First-principles data

- ScMoC₂, (112̄0) surface slab, thickness: approx. 8 Å, indexing: ordered cell: HISS density of states within about 0.2 eV of the Fermi energy 0.319 states/eV per atom